compound; symmetry; theory; result
Na2CuTe2; Cmce; HSE06; theoretical min. direct gap 1.46 eV
Li2Sr2W3O12; R32; HSE06; "theoretical min. direct gap 6.42 eV; mass density 4.19 g cm⁻³; E_hull (compound itself excluded from the hull) 132 meV per atom"
KLaF4; I41/amd; HSE06; theoretical min. direct gap 9.33 eV
Hg3(BO3)2; P-1; HSE06; theoretical min. direct gap 3.98 eV